{"formula": "SiO₂(101) surface (α-cristobalite) bearing 4.9 OH/nm² as single silanols", "case": "reaction O-WF5* + GeH4 → O-WHF4* + GeH3F (ligand swap with a co-reactant; following O-H* + WF6 → O-WF5* + HF; the grafted W is bonded to one O of the surface), 1.63 nm² supercell", "xc": "r2SCAN+rVV10", "remark": "not checked against measurements", "activation barrier (from the adsorbed state) [eV]": 1.32, "transition-state energy (relative to the separated reactants) [eV]": 1.04, "reverse barrier (from the adsorbed products) [eV]": 0.50, "overall barrier (largest rise from any state to a later one, desorption included) [eV]": 1.62}
{"formula": "hydrogen-covered silicon (110) surface", "case": "reaction SiCl2(g) + H* → SiHCl2* (insertion in a surface bond) at a surface Si atom, 1.25 nm² supercell", "xc": "r2SCAN+rVV10", "remark": "not checked against measurements", "activation barrier (from the adsorbed state) [eV]": 0.57, "transition-state energy (relative to the separated reactants) [eV]": 0.05, "reverse barrier [eV]": 1.97, "overall barrier (largest rise from any state to a later one) [eV]": 0.57}
{"formula": "H-covered Si₀.₅Ge₀.₅(100) surface (2×1, 1 H on each dimer atom)", "case": "etch step (*GeH)(*Si)2SiH + HF(g) → (*GeH)(*Si)SiHF + *SiH (HF breaking the Si-Si back bond), initial d(Si–H) = 1.49 Å, d(Si–Si) = 2.35 and 2.36 Å, d(Si–Ge) = 2.46 Å at the reacting Si, 2.36 Å bond cleaved, 1.22 nm² supercell", "xc": "RPBE//r2SCAN+rVV10", "remark": "r2SCAN+rVV10 missed its lab check on barriers; one random arrangement of the alloy", "activation barrier (from the adsorbed state) [eV]": 1.64, "transition-state energy (relative to the separated reactants) [eV]": 1.67, "reverse barrier [eV]": 1.87}
{"formula": "NH₂/NH-terminated β-Si₃N₄(0001) (6.0 NH₂/nm², 6.0 NH/nm²)", "case": "etch step (*N)2(*NH)SiF + HF(g) → (*N)2SiF2···*NH2 (HF adding across the Si-N back bond (to *NH); biaxially strained by +2%), cell area 1.56 nm²", "xc": "HSE06-D3(BJ)//r2SCAN+rVV10 with a ωB97M-V cluster correction", "remark": "r2SCAN+rVV10 missed its lab check on barriers", "activation barrier (from the adsorbed state) [eV]": 1.11, "transition-state energy (relative to the separated reactants) [eV]": 0.65, "reverse barrier [eV]": 0.44}
{"formula": "hydrogen-covered germanium (111) surface", "case": "reaction SiH3(g) + H* → SiH4(g) (abstraction by a radical) at a surface Ge atom, 1.25 nm² supercell", "xc": "r2SCAN+rVV10", "remark": "this method missed its lab check on barriers; no saddle was found; the barrier from the intact adsorbed state is unknown", "activation barrier (from the start of the path) [eV]": 0.00}
{"formula": "m-WO₃(001), clean surface", "case": "ligand transfer O* + SOCl2 → O-SOCl* + Cl*, which hands Cl to a top W atom (originally bonded to 5 O), 1.08 nm² supercell", "xc": "rev-vdW-DF2//r2SCAN+rVV10", "remark": "not checked against measurements", "activation barrier (from the adsorbed state) [eV]": 0.72, "transition-state energy (relative to the separated reactants) [eV]": 0.04, "overall barrier (largest rise from any state to a later one) [eV]": 0.72}
{"formula": "bare TiN(100)", "case": "reaction Ru(tmm)(CO)3 → Ru(tmm)(CO)2* + CO* (Ru(tmm)(CO)3 = tricarbonyl(trimethylenemethane)ruthenium) at a full inhibitor layer of CF3COOH (bound by CF3COOH → C2O2F3* + ½ H2; 5.6 per nm²), less one molecule per cell,, 1.78 nm² cell", "xc": "r2SCAN+rVV10", "remark": "not checked against measurements; from a constrained structure, not a true saddle; its electronic state is in doubt", "activation barrier (from the adsorbed state) [eV]": 1.00}
{"formula": "W(110) with 0.9×10¹⁴ F/cm² on its terrace", "case": "etch step *W + *F → WF(g) (the W is an adatom, and takes F from the terrace), 1.13 nm² supercell", "xc": "rev-vdW-DF2//r2SCAN+rVV10", "remark": "not checked against measurements; a higher saddle may lie on the way; the saddle may be that of another motion", "activation barrier [eV]": 0.33}
{"formula": "surface-fluorinated monoclinic HfO₂(1̄11) (F coverage: 18.3 atoms/nm²)", "case": "ligand transfer F* + BCl3 → Cl* + BFCl2, which hands Cl to a top Hf atom (originally bonded to 5 F and 3 O), 1.31 nm² supercell", "xc": "HSE06-D3(BJ)//r2SCAN+rVV10", "remark": "r2SCAN+rVV10 missed its lab check on barriers; a lower path may exist; a surface atom is also pulled from its site; the starting site has a lower form; the surface is metastable, as it has a lower form", "activation barrier (from the adsorbed state) [eV]": 0.84, "transition-state energy (relative to the separated reactants) [eV]": 0.33, "reverse barrier (from the adsorbed products) [eV]": 0.70}